{"compound": "a-HfO2 (6.7 OH/nm²)", "system": "reaction O-H* + HfCl4 → O-HfCl3* + HCl at a full inhibitor layer of butylphosphonic acid (bound by BuPO3H2 + OH* → PC4H10O3* + H2O; 3.3 per nm²), A = 1.19 nm² per cell", "method": "HSE06-D3(BJ)//r2SCAN+rVV10", "remark": "not checked against measurements; one patch of a glass that a learned potential made", "reaction energy (from the separated reactants to the adsorbed products) [eV]": -0.62, "reaction energy (from the separated reactants to the separated products) [eV]": -0.86}
{"compound": "β-Si3N4", "system": "arsenic substituting for nitrogen, 3-fold Si-coordinated N site, mean distance 1.74 Å, total magnetic moment 1 μB for q = -3 and 0 μB for q = -4", "method": "DD-r2SCAN", "remark": "it has rearranged away from the named sites; one charge is never the lowest (negative U); an unsure charge correction; such values missed their lab check", "emission width at 0 K (hole capture at charge -4) [eV]": 0.48}
{"compound": "3C-SiC (space group F-43m) doped with 1.5×10²¹ cm⁻³ Ga occupying 3.12% of the C sites", "system": "periodic dopants in the neutral charge state, lattice vectors of the r2SCAN-relaxed undoped host, spin-orbit effects omitted", "method": "LAK on r2SCAN geometries", "remark": "not checked against measurements", "shift on doping of the lowest level into which the conduction band edge splits (minority spin) [eV]": -0.179, "spectral weight of the lowest level into which the conduction band edge splits (minority spin) [%]": 31, "shift on doping of the second-lowest level into which the conduction band edge splits (minority spin) [eV]": 0.119, "spectral weight of the second-lowest level into which the conduction band edge splits (minority spin) [%]": 65}
{"compound": "wurtzite GaN", "space_group": "#186", "system": "antimony substituting for gallium, charge +1, spin 1/2, about C3v symmetry, nucleus: Ga with 4 N at 1.93 to 1.97 Å, 5.16 Å from the atom with the most spin, mean of 3 alike", "method": "r2SCAN on HSE06 geometries", "quadrupole coupling eQVzz/h of ⁶⁹Ga [MHz]": 15.8, "net spin on the atom (in its Voronoi cell) [electrons]": 0.005}
{"compound": "interstitial H near the interface of pseudomorphic Si0.5Ge0.5 on Si(001)", "system": "7.4 Å into the Si0.5Ge0.5 from interface 1, bonded to 1 Ge + 1 Si at charge +1, bonded to 1 Si at charge -1", "method": "HSE", "remark": "one site in one model; one charge is only metastable; this method missed its lab check", "transition level above valence band of Si0.5Ge0.5 (0/-1) [eV]": -0.07, "transition level below conduction band of Si0.5Ge0.5 (0/-1) [eV]": 0.80, "transition level above valence band of Si (0/-1) [eV]": 0.44, "transition level below conduction band of Si (0/-1) [eV]": 0.68}
{"compound": "diamond cubic Si", "space_group": "#227", "system": "interstitial carbon atom adjacent to boron on a lattice site, charge +1, C3v symmetry, local vibrational mode: the 2nd highest of 2", "method": "r²SCAN", "remark": "the structure may be metastable in r2SCAN", "share of the mode's kinetic energy (on the defect's C)": 0.41, "share of the mode's kinetic energy (on a Si 1.91 Å from the defect's B)": 0.37, "share of the mode's kinetic energy (on the defect's B)": 0.19, "angle of the motion from a ⟨111⟩ direction (for the defect's C) [degrees]": 2}
{"compound": "cubic In2O3", "system": "interstitial hydrogen atom, charge state +1, free-carrier scattering neglected, defect concentration 1 × 10²⁰ cm⁻³", "method": "PBEsol (partly with r2SCAN force constants) + T-matrix and Boltzmann transport", "remark": "the same calculation in r2SCAN missed its lab check on dopants that give free carriers; the defect's scattering is probably a little low", "lattice thermal conductivity at 200 K [W/(m K)]": 20.3, "lattice thermal conductivity at 400 K [W/(m K)]": 8.87, "lattice thermal conductivity at 600 K [W/(m K)]": 5.93}
{"compound": "bare Ru(0001)", "system": "Cl atom (bonded to Al, and to Ru of the surface; one of 2 alike) of intact adsorbed AlCl3, coverage 0.99 per nm²", "method": "RPBE ΔSCF on r2SCAN+rVV10 geometries", "remark": "not checked against measurements; at best metastable, as a reacted form is lower", "core-level Cl 2p3/2 binding-energy shift (relative to Cl bonded to Al in gaseous AlCl3, after adding the adsorbate-free surface's work function) [eV]": -2.82}
{"compound": "monolayer MoSe2 on a polar monolayer of CuBiP2Se6", "system": "2×2 on 1×1 cells, the polar layer strained to fit, the polar layer's dipole towards MoSe2, which lies on its side with the Cu", "method": "rev-vdW-DF2", "remark": "not checked against measurements", "valence band edge of MoSe2 relative to the vacuum below the polar layer [eV]": -5.837, "conduction band offset (MoSe2's edge minus the polar layer's) [eV]": 0.364, "conduction band edge of MoSe2 relative to the vacuum below the polar layer [eV]": -4.324}
{"compound": "InGaZnO4 (amorphous)", "system": "O atom (bonded to 1 In, 1 Ga and 2 Zn at 1.84 to 2.27 Å), defect-free, melt-quenched sample 2", "method": "r²SCAN", "remark": "such values missed their lab check; a learned potential made the glass", "quadrupole coupling C_Q of ¹⁷O [MHz]": -3.08, "field-gradient asymmetry η": 0.13}
{"compound": "alpha-quartz SiO2", "space_group": "#154", "system": "interstitial iridium atom, total magnetic moment 0 μB for q = +3 and 1 μB for q = +2, metastable configuration at q = +2", "method": "r²SCAN", "remark": "a lower electronic state was found; an unsure charge correction; one charge would lose its carrier to a band; such values missed their lab check", "relaxation energy (charge +3, from the geometry of charge +2) [eV]": 1.32, "Huang Rhys factor (charge +3, from the geometry of charge +2)": 61, "effective phonon energy (charge +3, along the +3/+2 configuration coordinate) [meV]": 17, "relaxation energy (charge +2, from the geometry of charge +3) [eV]": 1.61, "Huang Rhys factor (charge +2, from the geometry of charge +3)": 88, "effective phonon energy (charge +2, along the +3/+2 configuration coordinate) [meV]": 15}
{"compound": "BH3 adsorbed on hydroxylated monoclinic ZrO2(-111), with 4.5 bridging OH per nm²", "system": "coverage 0.75 per nm², intact", "method": "r2SCAN+rVV10", "remark": "a bond of the surface opens", "net Bader charge on the adsorbate [e]": 0.05, "vacuum level shift on adsorption [eV]": 0.11}
{"compound": "the reaction Ti(cyclo[CCHCHCHCH])Cl3* → TiCl3* + cyclo[CCHCHCHCH]* on N/Ti-terminated TiN(100)", "method": "harmonic transition-state theory on RPBE//rev-vdW-DF2", "remark": "close to its periodic image, so may depend on the cell's size", "log10 of the forward rate constant in s⁻¹ (200 °C)": -7.6, "log10 of the forward rate constant in s⁻¹ (300 °C)": -4.0, "log10 of the forward rate constant in s⁻¹ (400 °C)": -1.5, "log10 of the backward rate constant in s⁻¹ (300 °C, per site at unit coverages)": 6.8}
{"compound": "bare C54-TiSi2(001)", "system": "etch step NF3(g) → 3 F (each on 1 Ti) + N (on 2 Si and 1 Ti) (NF3 breaking its N-F bond), surface area of 1.57 nm² per cell", "method": "r2SCAN+rVV10", "remark": "the surface is metastable, as it has a lower form", "zero-point correction to the adsorption energy before reaction [eV]": 0}
{"compound": "S substituted for Cu at the (211) twin boundary of θ-phase CuAl2", "system": "Cu-site substitution, d = 1.4 Å from the GB plane, GB area per solute 0.74 nm²", "method": "r²SCAN", "remark": "not checked against measurements; the solute relaxes over 1 Å off that site", "segregation energy from a substitutional site in bulk CuAl2 (negative if bound) [eV]": -0.40}
{"compound": "bare TiN(100) versus amorphous SiO2 with 4.1 OH per nm²", "system": "initial uptake of bis(cyclopentadienyl)dihydridomolybdenum after the inhibitor aniline (100 Pa; a full layer wherever it stays), precursor at 10 Pa", "method": "transition-state theory on optB88-vdW//r2SCAN+rVV10 (no better than guessing on published processes)", "remark": "r2SCAN+rVV10 missed its lab check on sticking probabilities; first steps on ideal surfaces, not a film's selectivity; one patch of a glass that a learned potential made; the limits are for a further step that takes 1 s or no time; the slab has a lower form; this approach missed its lab check on selectivity; uptake on SiO2 may be too high; uptake on TiN(100) is rough", "lower limit of log10 of the uptake rate on TiN(100) over that on SiO2 (150 °C)": -50.3, "lower limit of log10 of the uptake rate on TiN(100) over that on SiO2 (250 °C)": -40.4, "upper limit of log10 of the uptake rate on TiN(100) over that on SiO2 (150 °C)": -47.3, "upper limit of log10 of the uptake rate on TiN(100) over that on SiO2 (250 °C)": -38.4}